La3Cu2In7 [Cmmm, orthorhombic] by DFT (r2SCAN) => minimum copper–indium bond distance d_min 2.56 angstrom, minimum lanthanum–indium bond distance d_min 3.26 angstrom
SrPd2Bi [Pna21] by DFT (r2SCAN) => minimum palladium–bismuth bond distance d_min 2.73 angstrom, minimum strontium–palladium bond distance d_min 3.16 angstrom
Ti8InSb2 [C2/m, monoclinic] by DFT (r2SCAN) => Ti–Ti nearest-neighbor distance 2.75 angstrom, minimum titanium–antimony bond distance d_min 2.82 angstrom, minimum titanium–indium bond distance d_min 2.91 angstrom
La3ZrSb5 [P6_3/mcm, hexagonal] by r²SCAN+rVV10 => minimum zirconium–antimony bond distance d_min 2.96 angstrom, Sb–Sb nearest-neighbor distance 3.19 angstrom, minimum lanthanum–antimony bond distance d_min 3.26 angstrom
C16H15N3O2S [P-1, triclinic] by r²SCAN+rVV10 => minimum hydrogen–nitrogen bond distance d_min 1.03 angstrom, minimum carbon–hydrogen bond distance d_min 1.08 angstrom, minimum carbon–nitrogen bond distance d_min 1.29 angstrom, C–C nearest-neighbor distance 1.38 angstrom, minimum oxygen–sulfur bond distance d_min 1.44 angstrom
C11H9BrO4 [P2_1, monoclinic] by r²SCAN+rVV10 => minimum carbon–hydrogen bond distance d_min 1.08 angstrom, minimum carbon–oxygen bond distance d_min 1.22 angstrom, C–C nearest-neighbor distance 1.35 angstrom, minimum carbon–bromine bond distance d_min 1.89 angstrom
NaLa2WO6 [P2_1/c, monoclinic] by r²SCAN+U => minimum tungsten–oxygen bond distance d_min 1.96 angstrom, minimum sodium–oxygen bond distance d_min 2.30 angstrom, minimum lanthanum–oxygen bond distance d_min 2.36 angstrom
ZnBeTe2 [Pmc2_1, orthorhombic] by r²SCAN+rVV10 => minimum beryllium–tellurium bond distance d_min 2.44 angstrom, minimum zinc–tellurium bond distance d_min 2.61 angstrom